CoPt2Cu2Al in #42; EAM (force field) (remark: doubtful: it relaxed to a cell whose proportions differ from the given one's by over 8%); mean atomic volume 13.3 Å³/atom
ordered Rb2Te0.5S0.5Se2 in #8, biaxially strained by +2.4% in the (100) plane; PBEsol; strain energy Es 3.085 meV atom⁻¹; ⟨σ∥⟩ (tension positive) 0.619 GPa
Fe4TiSi3 in #123, biaxially strained by -2% in the (001) plane; TPSS; mean density of states in a window of roughly ±0.2 eV centred on EF 0.203 states/eV per atom
rocksaline MgMoN2; r²SCAN; absorption edge at α = 10 μm⁻¹ 2.238 eV; optical reflectance for 589 nm light 37.38 %; refractive index at a wavelength of 589 nm 4.127; extinction coefficient at 589 nm 0.275; refractive index at a wavelength of 193 nm 2.427; extinction coefficient at 193 nm 2.081
titanium monosilicide in #65, +1% uniaxial deformation along [001]; GW (G0W0@PBE); mean density of states in a window of roughly ±0.2 eV centred on EF 0.524 states/eV per atom; Fermi velocity averaged over the Fermi surface 4.736 10⁵ m/s
Hf2ZrNbO8 in #111; MACE-MPA-0 (machine-learned potential); mean atomic volume 11.3 Å³/atom
Nb2CrFe3 in #194; r²SCAN (remark: doubtful); mean atomic volume 13.7 Å³/atom
Rh2Co in #12; PBEsol; magnetic moment 0.74 μB per atom